Relaxed structures from a DFT study of Ni on Sc's site in ScAl7N8 (Cm)

They can include metastable forms and reference structures, such as a clean host or a free molecule. Learned potentials proposed many of the starting structures, and made any amorphous part.

A periodic cell (Al28N32NiSc3, charge -3), relaxed in DD-RSH-CAM:
64
Lattice="-5.0116 6.3218 5.4805 5.0116 6.3218 -5.4805 -5.0257 6.3218 -5.484" pbc="T T T"
Al 0.003 11.078 -8.255
N -0.63 9.509 -7.385
Al -2.509 9.505 -7.331
Al -2.436 12.652 -7.293
N -0.529 12.652 -7.262
N -3.021 9.505 -5.459
Sc -0.008 9.499 -5.45
N 2.054 9.468 -5.494
Sc -5.016 12.653 -5.478
N -2.946 12.652 -5.461
N -3.021 15.799 -5.459
N -2.806 6.33 -5.382
Al -0.093 6.331 -5.441
N 1.856 6.331 -5.443
Al -4.991 9.395 -5.447
Al -4.991 15.91 -5.447
Al 2.605 7.872 -4.559
N -0.6 7.85 -4.46
Al -2.503 7.892 -4.516
N -5.614 7.992 -4.473
N -5.589 10.972 -4.527
Al -2.459 11.088 -4.502
Al -2.46 14.217 -4.502
N -5.59 14.333 -4.527
N -5.615 17.313 -4.474
N -0.572 11.16 -4.448
Al -5.008 7.905 -2.774
N -3.089 4.731 -2.695
Al 0.029 4.761 -2.722
N 1.934 4.783 -2.709
N -3.089 7.93 -2.695
Al 0.029 7.899 -2.722
N 1.935 7.878 -2.709
Al -5.048 11.042 -2.738
N -3.143 11.045 -2.723
Al -5.048 14.262 -2.738
N -3.143 14.26 -2.723
Al 0.053 11.156 -2.601
N -0.821 12.653 -1.961
N -0.63 6.33 -1.923
Al -7.52 9.477 -1.85
N -5.641 9.474 -1.904
Al -2.448 3.156 -1.823
N -0.533 3.182 -1.813
Al -2.519 6.33 -1.84
Al -2.449 9.505 -1.823
N -0.534 9.479 -1.813
Al -7.614 12.652 -1.781
N -5.59 12.652 -1.843
Al -2.605 12.652 -1.793
N -3.019 6.33 0.022
Sc -5.019 9.484 0.03
N -2.958 9.515 -0.013
Al -4.986 6.33 0.075
Al -2.44 4.7 0.925
Al -2.44 7.961 0.926
Al -2.407 11.111 0.922
N -5.584 7.823 1.032
Al -7.515 11.09 0.964
N -5.612 11.133 1.02
N -3.031 4.701 2.695
N -3.032 7.959 2.696
Al -4.96 7.827 2.877
Ni -4.592 6.328 4.903

A periodic cell (Al28N32NiSc3, charge -3), relaxed in DD-RSH-CAM with forces of up to 0.13 eV/Å left:
64
Lattice="-5.0116 6.3218 5.4805 5.0116 6.3218 -5.4805 -5.0257 6.3218 -5.484" pbc="T T T"
Al 0.003 11.087 -8.259
N -0.633 9.519 -7.405
Al -2.511 9.494 -7.329
Al -2.435 12.652 -7.287
N -0.527 12.652 -7.26
N 1.85 6.33 -5.453
Al -4.97 9.359 -5.48
N -2.998 9.508 -5.455
Sc -0.01 9.509 -5.462
N 2.054 9.465 -5.49
Sc -5.021 12.653 -5.477
N -2.949 12.653 -5.457
N -2.998 15.797 -5.455
Al -4.971 15.946 -5.481
N -2.747 6.33 -5.374
Al -0.103 6.33 -5.447
Al 2.587 7.867 -4.563
N -5.608 7.932 -4.5
Al -2.478 7.901 -4.516
N -0.578 7.859 -4.466
N -5.582 10.948 -4.545
Al -2.446 11.091 -4.496
Al -2.446 14.214 -4.496
N -5.582 14.357 -4.545
N -5.608 17.372 -4.5
N -0.558 11.157 -4.444
Al -5.008 7.896 -2.778
Al -5.051 11.033 -2.753
Al -5.051 14.271 -2.753
N -3.093 4.736 -2.703
Al 0.032 4.76 -2.725
N 1.939 4.778 -2.71
N -3.093 7.925 -2.703
Al 0.032 7.901 -2.725
N 1.94 7.883 -2.71
N -3.156 11.034 -2.728
N -3.156 14.271 -2.728
Al 0.047 11.155 -2.566
N -0.86 12.652 -2.011
N -0.622 6.331 -1.926
N -5.645 9.464 -1.925
N -5.584 12.652 -1.858
Al -2.453 3.16 -1.827
N -0.551 3.197 -1.828
Al -2.512 6.331 -1.845
Al -7.523 9.489 -1.849
Al -2.454 9.5 -1.827
N -0.551 9.464 -1.828
Al -7.597 12.652 -1.756
Al -2.631 12.652 -1.815
N -3.007 6.331 0.018
Sc -5.022 9.473 0.019
N -2.958 9.517 -0.01
Al -4.977 6.331 0.085
Al -2.436 4.701 0.924
Al -2.436 7.96 0.924
Al -2.425 11.115 0.918
N -5.57 7.825 1.037
Al -7.489 11.081 0.965
N -5.589 11.124 1.014
N -3.026 4.729 2.704
N -3.026 7.932 2.704
Al -4.964 7.828 2.915
Ni -4.782 6.329 5.193

A periodic cell (Al28N32NiSc3, charge +1, net moment 4 μB), relaxed in DD-RSH-CAM:
64
Lattice="-5.0116 6.3218 5.4805 5.0116 6.3218 -5.4805 -5.0257 6.3218 -5.484" pbc="T T T"
Al 0.022 11.069 -8.246
N -0.625 9.504 -7.44
Al -2.52 9.492 -7.334
Al -2.454 12.643 -7.315
N -0.524 12.643 -7.291
Al -2.52 15.795 -7.334
Ni -4.986 6.321 -5.48
N -3.042 6.321 -5.481
Al 0.015 6.321 -5.455
N 1.941 6.321 -5.466
Al -4.99 9.449 -5.47
N -3.024 9.487 -5.471
Sc -0.024 9.487 -5.486
N 2.059 9.471 -5.476
N -2.956 12.643 -5.48
Al -4.99 15.837 -5.47
N -3.024 15.799 -5.471
N -5.567 7.895 -4.558
Al 2.562 7.885 -4.561
N -5.567 17.391 -4.558
N -0.61 7.812 -4.512
Al -2.498 7.88 -4.544
N -5.591 10.949 -4.502
Al -2.48 11.076 -4.529
N -0.577 11.164 -4.462
Al -2.48 14.211 -4.53
N -5.591 14.338 -4.502
Al 0.026 4.759 -2.756
Al -4.989 7.896 -2.765
Al 0.026 7.884 -2.756
N -3.078 4.73 -2.724
N 1.95 4.759 -2.74
N -3.078 7.913 -2.724
N 1.95 7.884 -2.74
Al -4.995 11.041 -2.734
N -3.066 11.059 -2.713
Al 0.03 11.087 -2.691
Al -4.995 14.245 -2.734
N -3.065 14.227 -2.713
N -5.637 9.461 -1.96
Al -2.514 6.322 -1.854
N -0.617 6.321 -1.942
Al -2.441 3.165 -1.822
N -0.517 3.169 -1.828
Al -2.441 9.478 -1.822
N -0.517 9.474 -1.829
Al -7.487 12.643 -1.817
N -5.559 12.643 -1.829
Al -2.497 12.643 -1.8
N -0.58 12.643 -1.812
Al -4.994 6.321 0.039
N -3 6.322 0.022
Sc -0.024 6.322 -0.002
Sc -5.036 9.478 -0.006
N -2.952 9.494 0.004
Al -7.51 11.085 0.936
Al -2.45 11.08 0.919
Al -2.462 4.705 0.952
N -5.589 7.801 1.019
Al -2.462 7.938 0.952
N -5.622 11.152 0.969
N -3.066 4.75 2.76
Al -4.982 7.878 2.79
N -3.066 7.893 2.76

A periodic cell (Al28N32NiSc3, charge +1, net moment 2 μB), relaxed in DD-RSH-CAM with forces of up to 0.15 eV/Å left:
64
Lattice="-5.0116 6.3218 5.4805 5.0116 6.3218 -5.4805 -5.0257 6.3218 -5.484" pbc="T T T"
Al 0.028 11.073 -8.222
N -0.627 9.508 -7.434
Al -2.514 9.498 -7.34
Al -2.452 12.643 -7.31
N -0.533 12.643 -7.294
Al -2.514 15.788 -7.34
N -2.994 6.321 -5.476
Al 0.022 6.321 -5.46
N 1.953 6.321 -5.466
Ni 4.979 6.321 -5.476
Al -4.979 9.468 -5.478
N -3.032 9.497 -5.474
Sc -0.02 9.491 -5.485
N 2.061 9.461 -5.476
N -2.969 12.643 -5.485
Al -4.979 15.819 -5.478
N -3.032 15.79 -5.474
N -5.538 7.886 -4.563
Al 2.56 7.891 -4.555
N -5.538 17.4 -4.563
N -0.631 7.803 -4.518
Al -2.504 7.948 -4.506
N -5.599 10.944 -4.501
Al -2.468 11.093 -4.532
N -0.581 11.159 -4.465
Al -2.468 14.194 -4.532
N -5.599 14.342 -4.501
N 1.942 4.761 -2.752
N 1.942 7.882 -2.752
N -3.083 4.723 -2.714
Al 0.02 4.768 -2.748
Al -4.984 7.891 -2.742
N -3.083 7.92 -2.714
Al 0.02 7.875 -2.748
Al -4.991 11.03 -2.738
N -3.072 11.064 -2.715
Al 0.038 11.074 -2.704
N -3.072 14.222 -2.715
Al -4.991 14.256 -2.738
N -5.639 9.456 -1.953
N -0.621 6.321 -1.934
Al -7.481 12.643 -1.896
Al -2.437 3.153 -1.818
N -0.521 3.169 -1.829
Al -2.505 6.321 -1.837
Al -2.437 9.49 -1.818
N -0.521 9.474 -1.829
N -5.575 12.643 -1.819
Al -2.504 12.643 -1.813
N -0.561 12.643 -1.802
Al -4.978 6.321 0.043
N -3.016 6.321 0.025
Sc -0.016 6.321 0.005
Sc -5.031 9.473 -0.004
N -2.951 9.503 0.005
Al -2.458 4.708 0.941
Al -2.458 7.935 0.941
Al -2.452 11.074 0.925
N -5.593 7.805 1.016
Al -7.516 11.016 0.974
N -5.643 11.161 0.962
N -3.072 4.745 2.755
Al -4.974 7.891 2.776
N -3.072 7.898 2.755
